Calculated properties

Formula & Space group & Method & Result \\
\hline
monoclinic TaSiC2 & Cm, monoclinic & r2SCAN meta-GGA & volume 12 A^3/atom \\
In5Ga3NAs7 & R3 & PET-OMat-S (machine-learned potential) & formation energy per atom 0.0 eV/atom \\
monoclinic Ti4V2Co5Ir & Cm, monoclinic & DFT (PBEsol) & mean bond length at the Ti site for 14-fold coordination 2.722 angstrom; mean bond length at the V site for 14-fold coordination 2.717 angstrom \\
orthorhombic Zr2Pd3PtSi4 & C222, orthorhombic & DFT-LDA & density of states within about 0.4 eV of the Fermi energy 0.522 states/eV per atom \\